DFT results

formula & symmetry & system & functional & remark & surface formation energy [J/m²] \\
\hline
(0 1 0) Ag$_{3}$Zn$_{3}$Ga$_{2}$ surface & C2/m, monoclinic & film thickness 8.5 Å & HISS & doubtful: it includes the strain energy of another functional's geometry & 0.8 \\
(0001) Cu$_{2}$Ni$_{3}$Ge$_{2}$ surface & R-3m, rhombohedral & film thickness 12.3 Å & HSE12s & doubtful: it includes the strain energy of another functional's geometry & 1.0 \\
Co3Pt & I4/mmm & (100) surface, 9.0 Å film & HSEsol & doubtful: it includes the strain energy of another functional's geometry & 1.8 \\
(1 0 0) NbMo surface & P4/nmm, tetragonal & film thickness 9.0 Å & DFT-PBEsol & - & 2.8 \\
(11-20) PdNiIn$_{3}$ surface & P-3m1, trigonal & film thickness 4.4 Å & MACE-MPA-0 (machine-learned potential) & - & 0.8 \\
Zr3FeN & Cmcm & (110) surface, 9.3 Å film & r2SCAN+rVV10 & - & 2.3 \\
W5As4 & I4/m & (110) surface, 20.3 Å film & rVV10 & doubtful: it includes the strain energy of another functional's geometry & 1.1 \\
monoclinic Bi2Ir (001) surface & No. 12 & slab thickness = 11.4 Å & DFT-r2SCAN & doubtful: it includes the strain energy of another functional's geometry & 0.5 \\
(1 1 0) MgHfZrPd surface & P4mm, tetragonal & film thickness 13.8 Å & DFT-HSE06 & doubtful: it includes the strain energy of another functional's geometry & 1.7 \\
(0 1 0) CoCu$_{2}$Al$_{4}$ surface & Cm, monoclinic & film thickness 4.1 Å & MACE-MPA-0 (machine-learned potential) & - & 1.5 \\
CdGe2O5 & P-1 & (100) surface, 9.7 Å film & DFT-r2SCAN & - & 1.2 \\
(1 0 0) BaMgAu$_{2}$Ga surface & I-4m2, tetragonal & film thickness 8.9 Å & DFT-r2SCAN & - & 0.8 \\
(1 0 0) InGa$_{2}$N$_{2}$As surface & Imm2, orthorhombic & film thickness 3.4 Å & r2SCAN+SOC & doubtful: it includes the strain energy of another functional's geometry & 0.5 \\
SrMgAg2Zn2 & P-3m1 & (11-20) surface, 9.0 Å film & DFT-HSE06 & doubtful: it includes the strain energy of another functional's geometry & 0.8 \\
(1 1 0) TiCoNiGa surface & F-43m, cubic & film thickness 4.1 Å & MACE-MPA-0 (machine-learned potential) & - & 1.7 \\
(11-20) NiAgAl$_{3}$ surface & R3m, rhombohedral & film thickness 4.2 Å & HSE12s & doubtful: it includes the strain energy of another functional's geometry & 1.1 \\
CuIn2AsS2 & I-4m2 & (100) surface, 8.1 Å film & rev-vdW-DF2 & doubtful: it includes the strain energy of another functional's geometry & 0.5 \\
In6P5As & C2 & (100) surface, 6.3 Å film & DFT-r2SCAN & - & 0.8 \\
(11-20) TlCdAsBr$_{6}$ surface & P312, trigonal & film thickness 13.9 Å & DFT (LDA) & doubtful: it includes the strain energy of another functional's geometry & 0.3 \\
(1 1 0) RuPt$_{8}$ surface & I4/mmm, tetragonal & film thickness 17.6 Å & PET-OMAD-S (machine-learned potential) & - & 2.0 \\
(0 1 0) BaMgO$_{2}$ surface & Pnma, orthorhombic & film thickness 8.7 Å & MS0 & doubtful: it includes the strain energy of another functional's geometry & 1.2 \\
(10-10) ZrNiAuAl surface & P-3m1, trigonal & film thickness 11.0 Å & N12 & doubtful: it includes the strain energy of another functional's geometry & 2.2 \\
Ta5Ru3 & P4/mmm & (110) surface, 9.0 Å film & DFT-PBEsol & - & 2.6 \\
Y4HfN5 & I4/m & (110) surface, 10.7 Å film & DFT (LDA) & doubtful: it includes the strain energy of another functional's geometry & 2.1 \\